{"formula": "gas-phase addition Mo((CH3)3CN)2(N(CH3)2)2 + NH3 → Mo((CH3)3CNH)((CH3)3CN)(N(CH3)2)2(NH2)", "xc": "PBE0-D3(BJ)//ωB97X-D3(BJ)", "remark": "not checked against measurements", "enthalpy of the singlet transition state relative to the separated reactants at 298 K [kJ/mol]": 95.1}
{"formula": "protonolysis reaction SiH2Cl2(g) + HCl(g) → SiHCl3(g) + H2(g)", "xc": "PBE0-D3(BJ)//ωB97X-D3(BJ)", "remark": "the same calculation in ωB97M-V missed its lab check on activation energies", "enthalpy of the singlet transition state relative to the separated reactants at 298 K [kJ/mol]": 134.7}
{"formula": "the gas-phase reaction Hf(NMe2)4 + H2S → Hf(NMe2)3(SH) + HNMe2", "xc": "r2SCAN-D4//PBE0-D3(BJ)", "remark": "not checked against measurements; the reactants first form a complex; the barrier from the reactants' complex may be much higher", "ΔH‡ (298 K), one step, relative to separated reactants [kJ/mol]": -14.3}
{"formula": "the gas-phase reaction RhCp(CO)2 + NH3 → Rh(NH2)(CO)2 + CpH", "xc": "CCSD(T)//PBE0-D3(BJ)", "remark": "not checked against measurements; the saddle lies below the separated products; the barrier from the reactants' complex may be much higher", "ΔH‡ (298 K), one step, relative to separated reactants [kJ/mol]": 133.0}
{"formula": "the gas-phase reaction ZrCl3(NEtMe) → ZrCl3(NHMe) + C2H4", "xc": "ωB97M-V//PBE0-D3(BJ)", "remark": "not checked against measurements", "ΔH^‡(298 K), single step [kJ/mol]": 312.7, "ΔG^‡ for one step at 298 K, 1 bar [kJ/mol]": 311, "ΔG^‡ for one step at 500 K, 1 bar [kJ/mol]": 310, "ΔG^‡ for one step at 700 K, 1 bar [kJ/mol]": 308}
{"formula": "gas-phase reaction Te(OiPr)2 + NH3 → Te(NH2)(OiPr) + iPrOH", "xc": "r2SCAN-D4//PBE0-D3(BJ)", "remark": "not checked against measurements; the barrier from the reactants' complex may be much higher", "ΔH‡ (298 K), one step, relative to separated reactants [kJ/mol]": 64.7}
{"formula": "gas-phase reaction Al(OMe)3 + H2S → Al(OMe)2(SH) + MeOH", "xc": "ωB97M-V//PBE0-D3(BJ)", "remark": "not checked against measurements; the saddle lies below the separated products; the reactants first form a complex; the barrier from the reactants' complex may be much higher", "ΔH‡ (298 K), one step, relative to separated reactants [kJ/mol]": -17.3, "Δ‡G (one step, 298 K, 1 bar, from separated reactants) [kJ/mol]": 26, "Δ‡G (one step, 500 K, 1 bar, from separated reactants) [kJ/mol]": 57, "Δ‡G (one step, 700 K, 1 bar, from separated reactants) [kJ/mol]": 87}
{"formula": "gas-phase reaction GaH2(NHtBu) → GaH2(NH2) + Me2C=CH2", "xc": "PBE0-D3(BJ)", "remark": "not checked against measurements", "ΔH^‡(298 K), single step [kJ/mol]": 293.9, "entropy of activation at 298 K and 1 bar (one step) [J/(mol K)]": 9}
{"formula": "gas-phase reaction WEt6 + H2O → WEt5(OH) + C2H6", "xc": "r2SCAN-D4//PBE0-D3(BJ)", "remark": "not checked against measurements; the barrier from the reactants' complex may be much higher", "ΔH‡ (298 K), one step, relative to separated reactants [kJ/mol]": 39.7}
{"formula": "gas-phase reaction GeH3Br → GeH2 + HBr", "xc": "PBE0-D3(BJ)//ωB97M-V", "remark": "not checked against measurements; the saddle lies below the separated products", "ΔH^‡(298 K), single step [kJ/mol]": 201.6}
{"formula": "gas-phase reaction In(NEtMe) → InH + MeN=CHMe", "xc": "ωB97M-V//PBE0-D3(BJ)", "remark": "not checked against measurements; the saddle lies below the separated products", "ΔH^‡(298 K), single step [kJ/mol]": 119.2, "ΔG^‡ for one step at 298 K, 1 bar [kJ/mol]": 117, "ΔG^‡ for one step at 500 K, 1 bar [kJ/mol]": 116, "ΔG^‡ for one step at 700 K, 1 bar [kJ/mol]": 115}
{"formula": "the gas-phase reaction Co(acac)(C2H4)2 + H2 → CoH(C2H4)2 + Hacac", "case": "acac: acetylacetonato", "xc": "ωB97M(2)//PBE0-D3(BJ)", "remark": "not checked against measurements; the saddle lies below the separated products; a ground state's spin is unsure; oxidative addition wasn't searched", "ΔH‡ (298 K), one step, relative to separated reactants [kJ/mol]": 115.3}
{"formula": "addition channel of the gas-phase RuO4 + CH3OH reaction leading to RuO3(CH3O)(OH)", "xc": "PBE0-D3(BJ)//ωB97X-D3(BJ)", "remark": "not checked against measurements", "enthalpy of the singlet transition state relative to the separated reactants at 298 K [kJ/mol]": 105.2}
{"formula": "the gas-phase reaction Zr(nPr)Cl3 → ZrHCl3 + propene", "xc": "PBE0-D3(BJ)", "remark": "not checked against measurements; the saddle lies below the separated products", "ΔH^‡(298 K), single step [kJ/mol]": 109.0, "entropy of activation at 298 K and 1 bar (one step) [J/(mol K)]": -12}
{"formula": "addition channel of the gas-phase MoO2I2 + SiH4 reaction leading to MoO(SiH3)(OH)I2", "xc": "CCSD(T)//ωB97X-D3(BJ)", "remark": "not checked against measurements; its basis overbinds saddles with such heavy atoms, so the barrier is probably too low", "enthalpy of the singlet transition state relative to the separated reactants at 298 K [kJ/mol]": 171.6}
{"formula": "gas-phase reaction Al(CH3CH(CH2)CH3)3 → AlH(CH3CH(CH2)CH3)2 + CH3C(CH2)CH3", "xc": "RPBE//PBE0-D3(BJ)", "remark": "the same calculation in ωB97M-V missed its lab check on main-group barriers", "ΔH‡_298 (single step) [kJ/mol]": 90.7}
{"formula": "gas-phase reaction SiHMe3 + NH3 → SiHMe2(NH2) + CH4", "xc": "CCSD(T)//PBE0-D3(BJ)", "remark": "not checked against measurements; the barrier from the reactants' complex may be much higher", "ΔH‡ (298 K), one step, relative to separated reactants [kJ/mol]": 214.3}
{"formula": "protonolysis reaction Ir(CH2CHCH2)(CO)3(g) + N2H4(g) → Ir(NH2NH)(CO)3(g) + CH3CHCH2(g)", "xc": "PBE0-D3(BJ)//ωB97X-D3(BJ)", "remark": "the same calculation in ωB97M-V missed its lab check on activation energies", "enthalpy of the singlet transition state relative to the separated reactants at 298 K [kJ/mol]": 49.8}
{"formula": "the gas-phase protolysis GeH4 + HCOOH → GeH3OCHO + H2", "xc": "r2SCAN-D4//ωB97X-D3(BJ)", "remark": "the same calculation in ωB97M-V missed its lab check on activation energies", "enthalpy of the singlet transition state relative to the separated reactants at 298 K [kJ/mol]": 132.1}
{"formula": "gas-phase reaction SiMe(NMe2)3 + HF → SiMeF(NMe2)2 + HNMe2", "xc": "CCSD(T)//PBE0-D3(BJ)", "remark": "not checked against measurements; the barrier from the reactants' complex may be much higher", "ΔH‡ (298 K), one step, relative to separated reactants [kJ/mol]": 24.4}
{"formula": "gas-phase reaction In(nPr)Cl2 → InHCl2 + propene", "xc": "ωB97M-V//PBE0-D3(BJ)", "remark": "not checked against measurements", "ΔH^‡(298 K), single step [kJ/mol]": 187.7, "ΔG^‡ for one step at 298 K, 1 bar [kJ/mol]": 192, "ΔG^‡ for one step at 500 K, 1 bar [kJ/mol]": 193, "ΔG^‡ for one step at 700 K, 1 bar [kJ/mol]": 195}
{"formula": "vapor-phase oxidative addition (OA) step RhCl(CO) + H2O → RhH(OH)Cl(CO)", "xc": "r2SCAN-D4//ωB97X-D3(BJ)", "remark": "the same calculation in ωB97M-V missed its lab check on activation energies", "activation enthalpy at 298 K relative to the separated reactants on the triplet surface [kJ/mol]": 107.3}
{"formula": "gas-phase reaction Ir(EtCp)(CO)2 + H2 → IrH(CO)2 + EtCpH", "xc": "ωB97M-V//PBE0-D3(BJ)", "remark": "not checked against measurements; the saddle lies below the separated products; oxidative addition wasn't searched", "ΔH‡ (298 K), one step, relative to separated reactants [kJ/mol]": 163.7, "Δ‡G (one step, 298 K, 1 bar, from separated reactants) [kJ/mol]": 199, "Δ‡G (one step, 500 K, 1 bar, from separated reactants) [kJ/mol]": 224, "Δ‡G (one step, 700 K, 1 bar, from separated reactants) [kJ/mol]": 250}
{"formula": "gas-phase reaction Ge(NMe2)4 + HF → GeF(NMe2)3 + HNMe2", "xc": "r2SCAN-D4//PBE0-D3(BJ)", "remark": "not checked against measurements; the reactants first form a complex; the barrier from the reactants' complex may be much higher", "ΔH‡ (298 K), one step, relative to separated reactants [kJ/mol]": -14.4}
{"formula": "abstraction NbF5(g) + CH3(g) → NbF4(g) + CH3F(g)", "xc": "CCSD(T)//ωB97X-D3(BJ)", "remark": "the same calculation in ωB97M-V missed its lab check on activation energies; its basis overbinds saddles with such heavy atoms, so the barrier is probably too low", "ΔH‡ (298 K, doublet path, vs. separated reactants) [kJ/mol]": 126.1}
{"formula": "abstraction SiH3N(CH3)2(g) + CH3(g) → SiH2N(CH3)2(g) + CH4(g)", "xc": "CCSD(T)//ωB97X-D3(BJ)", "remark": "the same calculation in ωB97M-V missed its lab check on activation energies", "ΔH‡ (298 K, doublet path, vs. separated reactants) [kJ/mol]": 34.8}
{"formula": "gas-phase reaction SnMe(NMe2)3 + HF → SnF(NMe2)3 + CH4", "xc": "r2SCAN-D4//PBE0-D3(BJ)", "remark": "not checked against measurements; the barrier from the reactants' complex may be much higher", "ΔH‡ (298 K), one step, relative to separated reactants [kJ/mol]": 61.6}
{"formula": "gas-phase reaction Ba(iPr-amd)2 + H2O → Ba(OH)(iPr-amd) + HiPr-amd", "case": "iPr-amd: N,N'-diisopropylacetamidinato", "xc": "PBE0-D3(BJ)", "remark": "not checked against measurements; the saddle lies below the separated products; the reactants first form a complex; the barrier from the reactants' complex may be much higher", "ΔH‡ (298 K), one step, relative to separated reactants [kJ/mol]": -72.1, "activation entropy at 298 K and 1 bar for a single step, relative to separated reactants [J/(mol K)]": -143}
{"formula": "gas-phase reaction AlHF2 → AlF + HF", "xc": "rev-vdW-DF2//PBE0-D3(BJ)", "remark": "the same calculation in ωB97M-V missed its lab check on main-group barriers", "ΔH‡_298 (single step) [kJ/mol]": 272.0}
{"formula": "protonolysis reaction MoO2I2(g) + HCOOH(g) → MoO2(HCOO)I(g) + HI(g)", "xc": "ωB97M-V//ωB97X-D3(BJ)", "remark": "this method missed its lab check on activation energies", "enthalpy of the singlet transition state relative to the separated reactants at 298 K [kJ/mol]": 46.0}
{"formula": "gas-phase reaction Sb(NEt2)3 → SbH(NEt2)2 + EtN=CHMe", "xc": "CCSD(T)//PBE0-D3(BJ)", "remark": "not checked against measurements", "ΔH^‡(298 K), single step [kJ/mol]": 250.1}
{"formula": "gas-phase reaction RuCp(allyl)(CO) + NH3 → RuCp(NH2)(CO) + propene", "xc": "ωB97M-V//PBE0-D3(BJ)", "remark": "not checked against measurements; the barrier from the reactants' complex may be much higher", "ΔH‡ (298 K), one step, relative to separated reactants [kJ/mol]": 107.6, "Δ‡G (one step, 298 K, 1 bar, from separated reactants) [kJ/mol]": 152, "Δ‡G (one step, 500 K, 1 bar, from separated reactants) [kJ/mol]": 183, "Δ‡G (one step, 700 K, 1 bar, from separated reactants) [kJ/mol]": 214}